DFT-r2SCAN gives SrMnNb2N4 (space group Cmcm) a volume of 12.0 Å³ per atom.

r²SCAN+rVV10 predicts that Ca3InAs3 (space group Pnma) has a mean Bader charge (Ca) of 1.43 e, a mean Bader charge (In) of 0.59 e and a mean Bader charge (As) of -1.63 e.

DFT-r2SCAN gives Ac2Au3Al4Sn (space group P-4m2) a resistivity times mean free path along worst axis of 41.1 ×10⁻¹⁶ Ω m².

r²SCAN+U predicts that Sr3Cr(BO3)3 (space group R-3) has a volume of 11.6 Å³ per atom.

r²SCAN+rVV10 predicts that Ba3Pd2Bi3 (space group Cmcm) has a mean Bader charge (Ba) of 1.21 e, a mean Bader charge (Pd) of -0.74 e and a mean Bader charge (Bi) of -0.72 e.

DFT-r2SCAN predicts that NiUS3 (space group Pnma) has a states at the Fermi level per eV per atom of its element (Ni 3d) of 0.12, a states at the Fermi level per eV per atom of its element (U 6d) of 0.017, a states at the Fermi level per eV per atom of its element (U 5f) of 0.085 and a states at the Fermi level per eV per atom of its element (S 3p) of 0.028.

DFT-r2SCAN gives NbV4W3 (space group Pmmm) a mean Bader basin volume (Nb) of 16.4 Å³, a mean Bader basin volume (V) of 10.8 Å³ and a mean Bader basin volume (W) of 19.4 Å³.

DFT-r2SCAN predicts that Ca2Pd9Sn3 (space group Cmcm) has a nearest neighbours (Pd–Sn) of 2.58 Å and a nearest neighbours (Ca–Pd) of 3.07 Å.